Relaxed structures from a DFT study of interstitial O near the interface of amorphous SiO2 on amorphous InGaZnO4

They can include metastable forms and reference structures, such as a clean host or a free molecule. Learned potentials proposed many of the starting structures, and made any amorphous part.

A periodic cell (Ga40In40O301Si70Zn40), relaxed in HSE06:
491
Lattice="11 11 0 -11 11 0 0 0 26.3236" pbc="T T T"
O 4.753 10.325 0.034
Si -1.685 10.074 0.067
Si 9.315 10.076 0.092
O -3.373 9.969 0.161
O 7.622 9.972 0.164
O -1.229 11.548 0.34
O 9.754 11.55 0.393
O -4.274 12.892 0.385
O 6.717 12.908 0.397
O 1.556 7.5 0.507
O -6.348 14.758 0.537
O 1.556 18.503 0.537
Zn 0.442 5.806 0.566
Zn -2.142 13.142 0.57
Zn 8.841 13.152 0.575
O 4.651 14.778 0.559
Zn 0.444 16.802 0.595
O 2.18 2.501 0.722
Ga -4.719 11.159 0.703
Ga 6.281 11.17 0.705
O 2.18 13.523 0.714
O -8.82 10.47 0.824
O 2.119 10.471 0.797
In -5.6 5.812 0.918
In 5.399 5.797 0.875
O -1.463 6.051 0.974
O -1.464 17.047 0.99
O 6.658 7.449 1.115
O -4.336 7.461 1.105
O -1.002 9.06 1.16
O -1.008 20.051 1.178
In -2.364 7.6 1.869
Ga 0.93 8.739 1.894
In -2.367 18.59 1.889
Ga 0.926 19.708 1.947
Zn 3.011 3.87 1.966
Zn 2.987 14.897 1.987
O -1.945 3.2 2.176
O 1.046 4.72 2.163
In -9.069 12.008 2.207
In 1.917 12.031 2.184
O -1.939 14.191 2.16
O 1.048 15.74 2.199
O -4.953 10.761 2.459
O 6.074 10.798 2.467
O 4.334 5.409 2.638
Zn 4.635 9.405 2.689
O 4.325 16.417 2.676
Ga -0.306 3.589 2.845
O 2.725 8.489 2.802
Zn -6.38 9.377 2.754
O -8.28 8.465 2.861
Ga -0.326 14.616 2.874
O -0.037 7.503 3.068
O -10.234 10.258 3.135
O 0.761 10.264 3.114
O -5.014 13.822 3.121
O -0.041 18.489 3.11
O 6.009 13.846 3.183
O 0.456 1.998 3.315
O 3.528 10.953 3.31
O 0.465 13.022 3.312
O -7.473 10.937 3.379
O -7.855 13.529 3.442
O 3.147 13.545 3.44
Zn -3.12 13.472 3.468
Zn 7.868 13.48 3.48
Zn 3.679 7.015 3.68
O -2.832 8.516 3.661
O 8.163 8.539 3.662
Ga -5.432 15.496 3.74
Zn 0.777 5.907 3.845
Zn -3.583 10.271 3.823
Zn 7.42 10.296 3.845
Ga 5.55 15.508 3.796
Zn 3.662 17.988 3.768
O -3.985 5.606 3.943
Zn 0.775 16.899 3.929
In -5.932 12.197 4.004
In 5.043 12.215 3.999
O -3.971 16.577 3.968
Ga 2.268 9.864 4.133
O 5.152 8.223 4.22
Ga -8.748 9.849 4.179
O -2.393 11.759 4.194
O -5.858 8.205 4.287
O 8.567 11.826 4.252
O -0.653 4.52 4.468
O -0.684 15.539 4.489
In -0.323 11.586 4.618
In -0.346 0.611 4.658
O 2.415 6.146 4.832
Zn 6.839 7.377 4.829
In -1.04 8.163 4.777
In -1.064 19.156 4.809
Zn -4.157 7.387 4.873
O 2.409 17.139 4.948
O -4.821 10.869 5.249
O 6.159 10.892 5.247
Ga -8.406 13.201 5.179
Ga 2.577 13.209 5.173
In -2.596 4.921 5.38
O 1.781 11.549 5.379
O -9.232 11.57 5.428
O -3.638 13.979 5.406
O -6.217 15.543 5.422
O 4.761 15.58 5.459
In -2.686 15.918 5.549
O 7.304 14.136 5.593
O -8.35 9.027 5.733
O 2.666 9.016 5.678
O -0.408 9.818 5.737
O -0.455 20.843 5.731
O -2.383 6.934 5.842
Zn 5.057 9.336 5.937
O -6.69 12.916 5.936
O 4.28 12.893 5.904
O -2.421 17.964 5.87
Zn -5.934 9.326 5.996
Ga 3.122 4.998 6.132
O 0.214 6.98 6.073
O 0.205 18.039 6.125
O 1.876 3.583 6.196
O 1.883 14.562 6.248
Zn -0.106 14.651 6.232
O -0.878 1.86 6.304
Zn -0.112 3.65 6.265
In -2.986 12.165 6.323
O -0.82 12.831 6.272
Ga 3.152 15.984 6.294
In 7.927 12.211 6.364
Ga 1.89 7.559 6.494
Ga 1.91 18.543 6.533
Ga -5.226 14.376 6.555
Ga 5.64 14.501 6.73
O 6.144 7.903 6.93
O -4.761 7.947 6.974
In 2.024 10.483 7.239
O -1.525 4.752 7.27
O 3.074 6.417 7.336
In -8.974 10.511 7.284
O -4.094 15.668 7.328
O -1.394 15.762 7.302
O 8.114 10.432 7.433
Ga -0.984 6.6 7.469
O -2.802 10.464 7.468
O 3.029 17.396 7.452
Ga -0.947 17.621 7.534
Zn -0.927 9.787 7.62
O 4.251 10.145 7.56
O -6.759 10.175 7.585
O -4.807 12.793 7.6
O 6.138 12.821 7.607
Zn -0.997 20.832 7.607
O -4.406 4.893 7.664
Ga -6.454 11.982 7.726
Ga 4.509 11.965 7.652
O 3.937 3.941 7.812
Ga 7.487 8.731 7.899
Ga -3.452 8.809 7.927
O 4.005 14.901 7.914
Zn 5.054 6.661 8.013
O 1.589 8.599 8.13
O -8.218 12.332 8.241
O 2.75 12.273 8.158
O 1.607 19.64 8.201
Zn -0.614 1.678 8.322
O -1.758 8.086 8.267
Zn -0.534 12.653 8.301
O -1.784 19.106 8.279
Zn -5.341 6.61 8.366
O -10.684 10.989 8.435
O -2.42 13.128 8.393
O 8.495 13.206 8.439
O 0.356 10.949 8.457
Ga 2.423 14.027 8.491
Ga 2.41 3.062 8.635
Ga -3.036 4.009 8.589
Ga -2.942 14.937 8.574
O 4.603 4.837 8.71
O 0.384 6.139 8.745
O 0.587 3.257 8.826
O 0.605 14.241 8.812
O 0.4 17.181 8.819
Ga -4.058 12.401 9.371
Ga 6.811 12.467 9.393
In 2.304 17.985 9.412
In 2.196 7.048 9.455
O -6.639 7.65 9.509
O 4.297 7.66 9.54
O -4.131 9.094 9.631
O 6.833 9.06 9.607
Ga -0.241 4.704 9.67
In 4.76 9.622 9.737
O -5.915 11.717 9.681
O 5.03 11.707 9.677
Ga -0.212 15.687 9.658
In -6.222 9.624 9.756
Zn 4.849 15.107 9.844
O -2.075 4.923 9.896
O -4.139 14.199 9.942
O 6.634 14.286 9.925
O -2.054 15.929 9.891
Zn 0.924 9.747 10.05
Zn 0.913 20.647 9.984
O 3.157 14.021 10.28
O -4.744 6.08 10.429
O -7.773 14.114 10.355
Zn -5.836 14.995 10.42
O 3.468 16.573 10.583
O 2.857 10.146 10.749
O -8.129 10.151 10.754
O 10.287 10.347 10.836
O 7.651 11.7 10.832
O -4.87 16.833 10.761
O 3.127 5.866 10.874
In 8.332 9.668 10.883
O -0.718 10.381 10.872
O -3.316 11.649 10.871
In -2.634 9.617 10.972
In -7.852 12.149 11.012
In 3.18 12.131 11.042
O 1.286 8.104 11.148
O 1.386 19.017 11.108
Ga -3.088 5.844 11.206
Ga -6.232 6.731 11.324
O 0.515 15.975 11.341
Ga -3.095 16.759 11.259
O -1.263 2.506 11.436
O 0.433 4.989 11.358
Ga 4.669 6.763 11.354
O -1.215 13.506 11.459
Zn 2.348 15.281 11.528
Zn 2.285 4.324 11.586
O -2.081 7.306 11.685
O -2.07 18.222 11.683
Ga -0.428 0.901 11.827
In 7.714 13.641 11.804
Ga -0.413 11.902 11.886
In -3.232 13.565 11.862
O 1.268 1.606 11.963
O 1.297 12.575 12.012
O -6.247 8.49 12.058
O 4.725 8.517 12.088
O -5.343 13.582 12.231
In 0.12 17.906 12.341
In 0.139 6.92 12.406
O 5.71 13.491 12.362
Zn -0.538 3.861 12.635
O -3.39 4.626 12.563
Zn -0.475 14.862 12.639
In -8.312 8.913 12.729
O -3.292 15.544 12.65
In 2.674 8.921 12.764
O 7.556 9.482 12.797
O -3.434 9.483 12.892
O 3.617 12.13 13.11
O -7.413 12.224 13.075
O 4.573 16.709 13.08
O 4.529 5.708 13.16
O -1.076 11.046 13.449
O 9.932 11.054 13.402
O 2.2 17.861 13.388
O 2.387 4.202 13.521
O 2.145 6.897 13.478
Ga -5.25 9.214 13.527
Ga 5.744 9.207 13.549
Si -5.884 12.616 13.474
O 2.464 15.171 13.462
Zn -2.508 18.897 13.522
Zn -2.509 7.876 13.585
O -5.09 11.198 13.565
Si 5.127 12.543 13.572
O -0.803 5.522 13.683
O -0.626 8.392 13.734
O 5.938 11.136 13.694
Zn 7.917 11.197 13.724
O -0.743 16.521 13.681
O -0.616 19.396 13.666
O -9.637 10.128 13.753
O 1.359 10.134 13.794
Zn -3.105 11.182 13.836
In 5.975 15.233 13.895
In -4.988 15.322 13.913
Si 3.123 16.622 13.899
In 1.871 2.104 13.997
Si 3.077 5.642 13.955
O -2.772 13.073 14.046
In 1.906 13.07 14.011
O 8.213 13.096 14.013
O -0.17 2.699 14.146
Si -0.173 20.878 14.133
Si -0.174 9.878 14.18
O -0.144 13.695 14.161
O -4.369 7.763 14.439
O 6.677 7.806 14.449
O 4.082 9.223 14.546
O -6.912 9.251 14.5
O -5.784 13.604 14.715
O 5.142 13.559 14.796
Si -1.552 2.544 14.985
Si -1.528 13.552 14.996
Si -1.257 5.451 15.23
Si -1.237 16.464 15.214
O -2.329 17.662 15.446
O -4.644 5.304 15.535
O 3.38 5.673 15.542
O -2.355 6.645 15.46
O -1.91 15.034 15.544
O 3.417 16.64 15.488
O -1.925 4.019 15.557
Si -4.006 6.732 15.649
O -4.636 16.361 15.575
O -0.637 10.029 15.742
Si -3.97 17.778 15.67
O -0.659 21.017 15.69
O -8.885 13.013 15.964
O 2.113 13.001 15.98
Si -6.931 9.714 16.067
Si 4.058 9.69 16.11
O -1.283 1.536 16.212
O 0.033 5.67 16.158
O -5.606 10.623 16.246
O -1.266 12.56 16.24
O 0.038 16.689 16.158
O 5.376 10.601 16.313
O -8.244 10.526 16.505
O 2.747 10.509 16.543
O -3.103 10.796 16.466
O 7.891 10.769 16.506
Si -1.495 11.022 16.675
Si 9.498 10.998 16.655
Si 3.587 5.132 17.049
Si 3.587 16.124 17.018
O -4.345 7.39 17.078
O 6.676 7.439 17.095
O -6.755 8.482 17.077
O 4.232 8.456 17.122
Si -8.525 12.008 17.134
O -6.615 14.749 17.064
O 4.396 14.752 17.086
Si -4.494 11.208 17.239
Si 2.469 11.999 17.155
Si 6.507 11.191 17.274
O -4.692 12.803 17.398
O 6.306 12.788 17.422
O 2.093 15.954 17.637
O 2.094 4.962 17.68
Si 0.577 5.512 17.657
Si 0.582 16.52 17.652
Si -5.746 7.512 17.879
Si 5.272 7.506 17.904
Si -6.043 13.541 17.94
O 4.473 6.113 17.993
O -7.209 12.425 18.001
O 3.778 12.429 18.023
Si 4.956 13.533 17.953
O 4.432 17.136 17.964
O -1.092 10.775 18.208
O 9.947 10.75 18.175
O -9.721 11.931 18.215
O 1.261 11.927 18.227
O 0.548 7.002 18.295
O 0.569 18.008 18.296
O -0.412 4.545 18.502
O -0.406 15.559 18.506
O -4.555 10.543 18.711
O 6.458 10.541 18.756
Si -0.067 0.702 19.042
Si -0.08 11.715 19.063
O -0.909 2.06 19.283
O -5.286 8.097 19.325
O -0.913 13.079 19.3
O 5.732 8.083 19.355
O -5.657 14.102 19.413
O 5.346 14.093 19.429
O 2.588 8.109 19.614
O 2.596 19.14 19.607
Si 1.143 7.388 19.731
Si 1.164 18.394 19.73
Si -0.655 3.568 19.762
Si -0.662 14.589 19.769
Si -5.144 9.621 19.892
Si 5.86 9.61 19.921
O -6.661 9.986 20.34
O 4.333 9.963 20.348
O 3.12 4.016 20.456
O 0.159 8.406 20.505
O -10.716 11.025 20.455
O 0.277 11.039 20.475
O 3.106 14.97 20.467
O 0.171 19.392 20.521
O 1.332 6.033 20.577
O 1.383 17.038 20.564
O 0.655 3.519 20.692
O -1.892 4.092 20.688
O 0.638 14.543 20.711
Si -6.299 14.849 20.673
Si 4.691 14.842 20.678
O -1.903 15.114 20.689
O 5.267 5.355 20.877
Si -7.671 8.848 20.871
Si 3.324 8.823 20.873
O 5.222 16.364 20.859
Si 1.769 4.582 21.1
Si 1.775 15.583 21.108
O -4.268 9.787 21.228
Si 0.608 9.728 21.338
O 6.719 9.782 21.267
Si 0.609 20.727 21.339
O -6.95 7.679 21.744
O 4.04 7.653 21.75
O -8.821 9.595 21.723
O 2.176 9.58 21.72
O -6.029 13.992 22.013
O 4.975 14.011 22.031
Si -5.998 6.415 22.063
Si 5.009 6.404 22.076
Si -2.177 3.953 22.271
Si -2.183 14.965 22.273
O -4.522 6.944 22.397
O 6.468 6.963 22.435
O -3.456 14.021 22.53
O 7.549 14.014 22.535
O 1.912 4.73 22.695
O -0.171 9.808 22.727
O 1.915 15.75 22.701
O -0.181 20.825 22.721
O -2.103 8.024 22.81
Si -4.238 10.355 22.761
Si 6.75 10.366 22.791
O -2.106 19.038 22.834
O -4.917 11.818 22.868
O 6.073 11.83 22.89
O -0.843 3.418 23.002
O -2.465 5.4 22.995
Si -4.886 13.415 22.986
Si 6.115 13.427 23.002
O -0.846 14.434 23.001
O -2.471 16.409 22.999
O -2.659 10.59 23.079
O 8.329 10.6 23.11
Si -3.149 6.87 23.194
Si -3.148 17.878 23.214
O 4.365 5.561 23.33
O 4.364 16.589 23.331
Si -1.571 9.451 23.394
Si 9.43 9.467 23.41
O -4.891 9.342 23.81
O 6.087 9.367 23.847
Si 2.914 5.069 23.895
Si 2.92 16.082 23.902
O -5.222 13.875 24.504
O 5.785 13.899 24.517
Si -0.435 3.457 24.572
Si -0.43 14.463 24.569
O 2.367 6.36 24.722
O 2.368 17.358 24.749
O 0.73 2.374 24.837
O 2.956 3.709 24.788
O -3.423 6.914 24.8
O 0.743 13.384 24.819
O 2.976 14.713 24.78
O -3.41 17.917 24.821
O -1.328 9.367 24.978
O -1.31 20.396 24.993
O -8.176 9.098 25.08
O 2.833 9.102 25.072
O -8.023 11.935 25.094
O 2.987 11.941 25.103
O -0.111 4.951 25.151
O -0.107 15.952 25.167
O -1.866 3.196 25.324
O -1.86 14.194 25.32
Si 2.244 2.376 25.427
Si 2.253 13.387 25.42
In -2.303 5.281 25.626
In -4.806 8.455 25.616
In 6.203 8.451 25.631
In -2.293 16.274 25.64
Si 2.755 7.593 25.7
Si 2.752 18.595 25.724
Si -7.828 10.497 25.873
Si 3.156 10.498 25.88
Si -5.044 14.207 26.073
Si 5.951 14.23 26.088
O -6.694 7.302 26.198
O 4.309 7.295 26.174
O -4.121 4.565 26.315
O -6.218 10.326 26.295
O -4.122 15.55 26.29
